First-principles data

PBEsol gives Ca2HgSi in Fm-3m a wavenumber of the lowest-lying optical phonon at the Brillouin zone centre (negative if imaginary) of 87.84 cm^-1.